HSE06+D3 gives Al2S2ClBr (#8) a shortest bond length from Br to its first coordination sphere of 2.242 Å and a longest Br bond length in the first coordination shell of 2.242 Å.

r2SCAN+rVV10 gives TlCdFBr2 (#11) a shortest bond length from Br to its first coordination sphere of 2.718 Å and a longest Br bond length in the first coordination shell of 2.854 Å.